Calculated properties

amorphous Ga-Zn oxide (Ga:Zn = 1:5), Zn atom (bonded to 4 O and 1 H; to 4 O without the defect; 1.77 Å from the defect) at an O vacancy holding one H (charge -1; as H on metal; the missing O was bonded to 1 Ga and 3 Zn; nearest metals Ga at 1.7 Å, Zn at 1.8 Å, Zn at 2.3 Å, Zn at 2.6 Å and Zn at 3.1 Å) by r2SCAN meta-GGA (remark: such values missed their lab check; a learned potential made the glass; it may ionize in a larger cell; metals trap two of the electrons, and in HSE06 such forms are almost never as stable as charge +1; the sign means little, as η is near 1) -> QCC C_Q for Zn-67 -23.6 MHz, asymmetry ηQ of the quadrupole coupling tensor 0.94
decomposition step of surface-bound cyclic CH2CHCHCHCHCHCHCH to cyclic CCHCH2CHCHCHCHCH plus adsorbed H on Rh(100) by optB88-vdW//rev-vdW-DF2 (remark: the same calculation in rev-vdW-DF2 missed its lab check) -> energy barrier for the surface reaction from the adsorbed initial state 0.79 eV
NiCp(NO) adsorbed on Ni-terminated δ-Ni2Si(100) (axes b < a < c) precovered with 7.6 H per nm², supercell area of 1.05 nm² by rev-vdW-DF2 (remark: this method missed its lab check on clean surfaces; the layer rearranges into a higher form than its reference, and a lower one may exist; an adsorbate's ring lies on the surface, and has nearly left its metal) -> change in adsorption energy relative to the clean surface (positive = weaker binding) 0.58 eV
gas-phase proton-transfer reaction WBr2F3 + HF → WBrF4 + HBr by ωB97X-D3(BJ) -> ΔS‡(298 K, 1 bar) relative to separated reactants on the doublet surface -153.5 J/(mol K), zero-point energy correction to the activation enthalpy from separated reactants (doublet pathway) -4.5 kJ/mol
pristine anatase TiO2(101), N atom (bonded to N and O) of intact adsorbed N2O, θ = 0.86 nm⁻² by PBEsol ΔSCF on r2SCAN+rVV10 geometries (remark: not checked against measurements; less sure, as electrons probably drifted into a level that the hole pulls down) -> core-level N 1s binding-energy shift (relative to N bonded to N and O in gaseous N2O) -1.42 eV
single Hf atom adsorbed on Os(0001) by r2SCAN+rVV10 (remark: this method missed its lab check on metal adatoms) -> energy change on adsorbing an isolated atom on the surface (negative if bound) -7.702 eV
parallel bilayer of H-WTe2 on SnS2 with its upper layer shifted 5/12 of the cell's long diagonal from AbC CaC stacking, sites lettered from the bottom, anions in capitals, strained to a common lattice, AbC AbA is at 1/3 by r2SCAN+rVV10 (remark: not checked against measurements; rough, as the gap is nearly or fully closed) -> energy relative to AbC AbA stacking 7.60 meV per unit cell, van der Waals gap (distance between facing atomic planes) 3.391 Å, electrostatic potential difference (vacuum above minus vacuum below) 165.6 mV
quartz (O2Si) (P3221, no. 154), iridium replacing silicon, charge -1, spin 1, about C2 symmetry, nucleus: Ir with 4 O at 1.94 to 1.95 Å, part of the defect and with the most spin by HSE06 hybrid DFT (remark: transition-metal guests' couplings missed their lab check; much of the isotropic part may be the PAW potential's error; the PAW potential made test molecules' isotropic parts too large; the orbital term is left out, and may be large; the isotropic part lacks core polarization; in a test radical the isotropic part was over 25% off the all-electron value) -> smallest-magnitude principal component of the Ir-193 HFC tensor -54.2 MHz, principal value of A(¹⁹³Ir) of intermediate magnitude -69.9 MHz, ¹⁹³Ir A-tensor principal component of greatest magnitude -82.4 MHz
gaseous RhCp(CO)(thf), name: carbonyl(cyclopentadienyl)(tetrahydrofuran)rhodium by binary-encounter-Bethe (BEB) theory on Hartree-Fock orbitals with an ωB97M-V threshold (remark: not checked against measurements) -> electron-impact total ionization cross section (TICS) at 50 eV 28.3 Å², electron-impact total ionization cross section (TICS) at 70 eV 30.4 Å², electron-impact total ionization cross section (TICS) at 100 eV 30.1 Å², electron-impact total ionization cross section (TICS) at 200 eV 24.5 Å², electron-impact total ionization cross section (TICS) at 500 eV 14.7 Å², electron-impact total ionization cross section (TICS) at 1000 eV 8.99 Å²
Ru interstitial in a-CaMgSi2O6, charge state -1, EF at midgap, averaged over the lowest-energy site of each cell by r2SCAN+rVV10 on r2SCAN geometries (remark: not checked against measurements; a learned potential made the glass) -> solution energy referenced to bulk Ru 4.77 eV, solution energy relative to a free ruthenium atom -1.90 eV
wurtzite GaN (P63mc, no. 186), manganese–fluorine complex (Mn_Ga–F_N), M_tot = 4 μ_B at q = +2, M_tot = 5 μ_B at q = +1 by DD-r2SCAN -> offset ΔQ of the potential energy curve minima for charge states +2 and +1 1.69 amu^½ Å, peak atomic displacement for the +2/+1 charge-state pair 0.17 Å
aqueous-phase reaction of HF and H3O⁺ with the Si cluster model SiH(OH)2-SiH3 that breaks the Si–Si bond, associative mechanism, not the lowest pathway located, 3 additional explicit waters, preformed etchant complex at 1 mol/L by LC-ωPBE-D3(BJ)/SMD//B3LYP-D4 (remark: this method missed its lab check) -> Gibbs free energy of activation ΔG‡ at 25 °C for the greatest climb from the reactants or any previously reached minimum 122.1 kJ/mol